Simulation summary

With HSE06 hybrid DFT, we obtain for orthorhombic Ga10Ge2O19 (Cmc21) a computed lowest direct bandgap of 3.44 eV, a computed band gap including spin-orbit coupling of 3.44 eV, a ρ of 4.98 g cm⁻³ and a decomposition energy ΔE_d (compound minus competing phases) of 45 meV per atom.
With r2SCAN+U, we obtain for a neutral V vacancy in Ca2VO4 (Pbam) a net moment change per monovacancy (ΔM_vac) of -5 Bohr magnetons.
Calculations on interstitial H (H_i) in orthorhombic Ba5Ga6O14 (Cmc21) with r2SCAN meta-GGA yield a ΔV_rel(H_i) of 5.5 Å³ and a Δμ_tot of the cell upon incorporation of a single H atom of 0.00 Bohr magnetons.
Calculations on orthorhombic SrNi10As6 (Pnma) with r2SCAN meta-GGA yield a net magnetic moment μ of 0.00 μB per atom.